At the phonons alone in r2SCAN, at 300 K level, Sc5Se6 (C2/m) shows a mean free path of electrons at 300 K in r2SCAN, with any correction for spin-orbit coupling of 5.5 nm and a phonon-limited resistivity at 300 K in r2SCAN, with any correction for spin-orbit coupling of 37.45 μΩ cm.

According to phonons alone in r2SCAN, at 300 K, ZrNi4P2 (P42/mnm) has a mean free path of electrons at 300 K in r2SCAN, with any correction for spin-orbit coupling of 3.2 nm and a phonon-limited resistivity at 300 K in r2SCAN, with any correction for spin-orbit coupling of 42.97 μΩ cm.

According to phonons alone in r2SCAN, at 300 K, Nb4GaC2 (Cmcm) has a mean free path of electrons at 300 K in r2SCAN, with any correction for spin-orbit coupling of 4.6 nm and a phonon-limited resistivity at 300 K in r2SCAN, with any correction for spin-orbit coupling of 44.76 μΩ cm.

At the phonons alone in r2SCAN, at 300 K level, Sc3Ni4Ge4 (Immm) shows a mean free path of electrons at 300 K in r2SCAN, with any correction for spin-orbit coupling of 5.9 nm and a phonon-limited resistivity at 300 K in r2SCAN, with any correction for spin-orbit coupling of 44.63 μΩ cm.

According to phonons alone in r2SCAN, at 300 K, Sc3As2S (Immm) has a mean free path of electrons at 300 K in r2SCAN, with any correction for spin-orbit coupling of 11.5 nm and a phonon-limited resistivity at 300 K of 16.70 μΩ cm.

At the phonons alone in r2SCAN, at 300 K level, ScTi2N2 (Immm) shows a mean free path of electrons at 300 K in r2SCAN, with any correction for spin-orbit coupling of 5.6 nm and a phonon-limited resistivity at 300 K of 26.48 μΩ cm.

At the phonons alone in r2SCAN, at 300 K level, Sr2Zn3 (Cmcm) shows a mean free path of electrons at 300 K in r2SCAN, with any correction for spin-orbit coupling of 4.9 nm and a phonon-limited resistivity at 300 K in r2SCAN, with any correction for spin-orbit coupling of 36.65 μΩ cm.

At the the Boltzmann equation for a metal (on r2SCAN's electron-phonon coupling, with PBEsol's spin-orbit correction) level, AuI2 (C2/m) (remark: relaxed again to a volume 8% larger than its try's) shows a mean free path of electrons at 300 K in r2SCAN, with any correction for spin-orbit coupling of 2.5 nm and a phonon-limited resistivity at 300 K in r2SCAN, with any correction for spin-orbit coupling of 102.40 μΩ cm.

At the phonons alone in r2SCAN, at 300 K level, La3NiGa (C2/m) shows a mean free path of electrons at 300 K in r2SCAN, with any correction for spin-orbit coupling of 1.1 nm and a phonon-limited resistivity at 300 K in r2SCAN, with any correction for spin-orbit coupling of 275.27 μΩ cm.

At the the Boltzmann equation for a metal (on r2SCAN's electron-phonon coupling, with PBEsol's spin-orbit correction) level, AuCu3-type YSn3 (Pm-3m) shows a mean free path of electrons at 300 K in r2SCAN, with any correction for spin-orbit coupling of 3.2 nm, a phonon-limited resistivity at 300 K in r2SCAN, with any correction for spin-orbit coupling of 33.45 μΩ cm, a resistivity at 300 K of a square wire 8 nm wide in r2SCAN, with any correction for spin-orbit coupling of 46.2 μΩ cm, a Drude lifetime of the electrons at 300 K in r2SCAN, with any correction for spin-orbit coupling of 2.8 fs, a ratio of the highest to the lowest resistivity by direction in r2SCAN, with any correction for spin-orbit coupling of 1.00 and a phonon-limited resistivity at 300 K along the best direction in r2SCAN, with any correction for spin-orbit coupling of 33.45 μΩ cm.

At the the Boltzmann equation for a metal (on r2SCAN's electron-phonon coupling, with PBEsol's spin-orbit correction) level, CsCl-type TaW shows a mean free path of electrons at 300 K in r2SCAN, with any correction for spin-orbit coupling of 10.2 nm, a phonon-limited resistivity at 300 K in r2SCAN, with any correction for spin-orbit coupling of 7.19 μΩ cm, a resistivity at 300 K of a square wire 8 nm wide in r2SCAN, with any correction for spin-orbit coupling of 16.3 μΩ cm, a Drude lifetime of the electrons at 300 K of 11.0 fs, a ratio of the highest to the lowest resistivity by direction in r2SCAN, with any correction for spin-orbit coupling of 1.00 and a phonon-limited resistivity at 300 K along the best direction in r2SCAN, with any correction for spin-orbit coupling of 7.19 μΩ cm.

At the phonons alone in r2SCAN, at 300 K level, Ti2MoIn (P4/mmm) shows a mean free path of electrons at 300 K in r2SCAN, with any correction for spin-orbit coupling of 5.0 nm and a phonon-limited resistivity at 300 K in r2SCAN, with any correction for spin-orbit coupling of 35.32 μΩ cm.

At the phonons alone in r2SCAN, at 300 K level, LiCu2Si (Fm-3m) shows a mean free path of electrons at 300 K in r2SCAN, with any correction for spin-orbit coupling of 18.3 nm and a phonon-limited resistivity at 300 K in r2SCAN, with any correction for spin-orbit coupling of 5.39 μΩ cm.

At the the Boltzmann equation for a metal (on r2SCAN's electron-phonon coupling, with PBEsol's spin-orbit correction) level, ZrTa3C4 (I4/mmm) shows a mean free path of electrons at 300 K in r2SCAN, with any correction for spin-orbit coupling of 4.1 nm, a phonon-limited resistivity at 300 K in r2SCAN, with any correction for spin-orbit coupling of 22.73 μΩ cm, a resistivity at 300 K of a square wire 8 nm wide in r2SCAN, with any correction for spin-orbit coupling of 27.4 μΩ cm, a Drude lifetime of the electrons at 300 K of 4.4 fs, a ratio of the highest to the lowest resistivity by direction in r2SCAN, with any correction for spin-orbit coupling of 1.11 and a phonon-limited resistivity at 300 K along the best direction in r2SCAN, with any correction for spin-orbit coupling of 21.95 μΩ cm.

According to phonons alone in r2SCAN, at 300 K, MAX-phase Zr2InN has a mean free path of electrons at 300 K in r2SCAN, with any correction for spin-orbit coupling of 6.6 nm and a phonon-limited resistivity at 300 K in r2SCAN, with any correction for spin-orbit coupling of 31.47 μΩ cm.

According to phonons alone in r2SCAN, at 300 K, Ti6Ge3As2 (Ibam) has a mean free path of electrons at 300 K in r2SCAN, with any correction for spin-orbit coupling of 2.1 nm and a phonon-limited resistivity at 300 K in r2SCAN, with any correction for spin-orbit coupling of 159.05 μΩ cm.

At the the Boltzmann equation for a metal (on r2SCAN's electron-phonon coupling, with PBEsol's spin-orbit correction) level, Hf6N (P-31m) shows a mean free path of electrons at 300 K in r2SCAN, with any correction for spin-orbit coupling of 3.3 nm, a phonon-limited resistivity at 300 K in r2SCAN, with any correction for spin-orbit coupling of 88.13 μΩ cm, a resistivity at 300 K of a square wire 8 nm wide in r2SCAN, with any correction for spin-orbit coupling of 73.5 μΩ cm, a Drude lifetime of the electrons at 300 K in r2SCAN, with any correction for spin-orbit coupling of 10.3 fs, a ratio of the highest to the lowest resistivity by direction of 1.98 and a phonon-limited resistivity at 300 K along the best direction of 59.04 μΩ cm.

According to the Boltzmann equation for a metal (on r2SCAN's electron-phonon coupling, with PBEsol's spin-orbit correction), TaNb5C4 (C2/m) has a mean free path of electrons at 300 K in r2SCAN, with any correction for spin-orbit coupling of 7.3 nm, a phonon-limited resistivity at 300 K in r2SCAN, with any correction for spin-orbit coupling of 33.07 μΩ cm, a resistivity at 300 K of a square wire 8 nm wide in r2SCAN, with any correction for spin-orbit coupling of 43.0 μΩ cm, a Drude lifetime of the electrons at 300 K in r2SCAN, with any correction for spin-orbit coupling of 14.4 fs, a ratio of the highest to the lowest resistivity by direction in r2SCAN, with any correction for spin-orbit coupling of 2.25 and a phonon-limited resistivity at 300 K along the best direction in r2SCAN, with any correction for spin-orbit coupling of 25.09 μΩ cm.

According to phonons alone in r2SCAN, at 300 K, Nb2RuB2 (P4/mnc) has a mean free path of electrons at 300 K in r2SCAN, with any correction for spin-orbit coupling of 2.8 nm and a phonon-limited resistivity at 300 K of 65.68 μΩ cm.

According to the Boltzmann equation for a metal (on r2SCAN's electron-phonon coupling, with PBEsol's spin-orbit correction), TaTeS (P21/m) (remark: relaxed again to a c axis 6% longer than its try's) has a mean free path of electrons at 300 K in r2SCAN, with any correction for spin-orbit coupling of 2.5 nm and a phonon-limited resistivity at 300 K of 172.96 μΩ cm.

At the the Boltzmann equation for a metal (on r2SCAN's electron-phonon coupling, with PBEsol's spin-orbit correction) level, HfZrNiP (P21/m) shows a mean free path of electrons at 300 K in r2SCAN, with any correction for spin-orbit coupling of 5.8 nm, a phonon-limited resistivity at 300 K of 39.06 μΩ cm, a resistivity at 300 K of a square wire 8 nm wide in r2SCAN, with any correction for spin-orbit coupling of 26.4 μΩ cm, a Drude lifetime of the electrons at 300 K in r2SCAN, with any correction for spin-orbit coupling of 14.6 fs, a ratio of the highest to the lowest resistivity by direction in r2SCAN, with any correction for spin-orbit coupling of 5.42 and a phonon-limited resistivity at 300 K along the best direction in r2SCAN, with any correction for spin-orbit coupling of 19.47 μΩ cm.

According to phonons alone in r2SCAN, at 300 K, In (I4/mmm) has a mean free path of electrons at 300 K in r2SCAN, with any correction for spin-orbit coupling of 7.7 nm and a phonon-limited resistivity at 300 K of 10.13 μΩ cm. In experiments on it, the resistivity is 8.33 μΩ cm (273 K, printed as conductivity).

At the phonons alone in r2SCAN, at 300 K level, CaCoSiN (P4/nmm) shows a mean free path of electrons at 300 K in r2SCAN, with any correction for spin-orbit coupling of 11.4 nm and a phonon-limited resistivity at 300 K of 55.10 μΩ cm.

At the the Boltzmann equation for a metal (on r2SCAN's electron-phonon coupling, with PBEsol's spin-orbit correction) level, TaNb2B2 (P4/mbm) shows a mean free path of electrons at 300 K in r2SCAN, with any correction for spin-orbit coupling of 16.7 nm, a phonon-limited resistivity at 300 K of 9.82 μΩ cm, a resistivity at 300 K of a square wire 8 nm wide in r2SCAN, with any correction for spin-orbit coupling of 19.4 μΩ cm, a Drude lifetime of the electrons at 300 K in r2SCAN, with any correction for spin-orbit coupling of 24.4 fs, a ratio of the highest to the lowest resistivity by direction in r2SCAN, with any correction for spin-orbit coupling of 1.87 and a phonon-limited resistivity at 300 K along the best direction in r2SCAN, with any correction for spin-orbit coupling of 6.78 μΩ cm.